{"compound": "enargite-type Cu3SbS4", "system": "sodium substitutional on antimony (NaSb), 1 in 4", "method": "r²SCAN", "density of states N(E) averaged over approximately EF ± 0.4 eV [states/eV per atom]": 0.488}
{"compound": "In3Bi3Se8", "space_group": "R-3m", "system": "tellurium substitutional on bismuth (TeBi), 1 in 6", "method": "PBEsol", "density of states N(E) averaged over approximately EF ± 0.4 eV [states/eV per atom]": 0.262}